Calculated properties

compound, symmetry, theory, remark, result
KLaS₄V, P-1, r²SCAN+rVV10 shifted to the HSE06 gap, -, calculated energy difference ΔE (absorption onset minus band gap) 0.11 eV; direct-transition absorption onset at α = 10 × 10⁴ cm⁻¹ 1.96 eV; 589 nm absorption coefficient due to k-conserving transitions 20 per μm; photovoltaic efficiency limit of a 0.5 μm film from direct optical transitions 23.4 %
ErIrSi, Pnma, r2SCAN, -, electric field gradient Vzz at Si 1.84 ×10²¹ V/m²; asymmetry parameter of the electric field gradient at Si 0.12
CuMgPdSi, F-43m, r2SCAN, -, nearest-neighbour Mg–Cu distance 2.62 Å; nearest-neighbour Mg–Pd distance 2.62 Å; nearest-neighbour Pd–Si distance 2.62 Å
BaCu₂O₈P₂, P-1, r²SCAN+U, -, nearest-neighbour P–O distance 1.51 Å; nearest-neighbour Cu–O distance 1.94 Å; nearest-neighbour Ba–O distance 2.78 Å
CrInO₆W, P-31c, r²SCAN+U, -, nearest-neighbour W–O distance 1.92 Å; nearest-neighbour Cr–O distance 1.98 Å; nearest-neighbour In–O distance 2.18 Å
CeO₉Pa₂Rb₃, P-3m1, r2SCAN, -, density of states at the Fermi energy including spin-orbit interaction 0.28 per eV per atom
MgAl5S8, F-43m, r2SCAN, -, "optical dielectric constant (real part, 633 nm) 2.9; imaginary part of the dielectric constant at a wavelength of 633 nm 0.18"
Eu₃HgO, Pm-3m, r²SCAN+rVV10, -, calculated band-gap energy 0.0 eV
Ag₃F₈Pd, C222, r2SCAN, -, density of states at the Fermi energy 0.47 per eV per atom
F₄KMoNaO₂, P4/nmm, r2SCAN, -, ab-plane effective electron mass 8.2 mₑ
TiIr2Pd, P4/mmm, r2SCAN, "metallic, and in good metals electrons carry most of the heat", B/G 1.74; longitudinal acoustic velocity 5.62 km/s; shear wave velocity 3.21 km/s; average sound velocity 3.56 km/s; ΘD 437 K; amorphous limit of the lattice thermal conductivity 1.1 W/m·K
GaLiO₆Se₂, I-42d, r2SCAN, -, 4s orbital population per Ga atom (occupied states) 0.5; normalized first moment of the occupied Ga 4s projected density of states about the VBM -6.54 eV; 4p orbital population per Ga atom (occupied states) 0.8; normalized first moment of the occupied Ga 4p projected density of states about the VBM -4.51 eV; 4p orbital population per Se atom (occupied states) 2.1; normalized first moment of the occupied Se 4p projected density of states about the VBM -4.52 eV